With transition-state theory on r2SCAN+rVV10 (no better than guessing on published processes), we obtain for the initial uptake of bis(acetylacetonato)dioxomolybdenum with no inhibitor on clean Mo(110) vs. hydroxylated m-ZrO₂(1̄11) with 4.5 bridging OH/nm² (precursor partial pressure 10 Pa) (remark: this method missed its lab check on sticking probabilities; first steps on ideal surfaces, not a film's selectivity; this approach missed its lab check on selectivity; uptake on Mo(110) may be too high) a base-10 logarithm of the uptake rate on Mo(110) relative to ZrO₂ at 150 °C of 0.0, a base-10 logarithm of the uptake rate on Mo(110) relative to ZrO₂ at 250 °C of 0.0 and a base-10 logarithm of the uptake rate on Mo(110) relative to ZrO₂ at 350 °C of 0.0.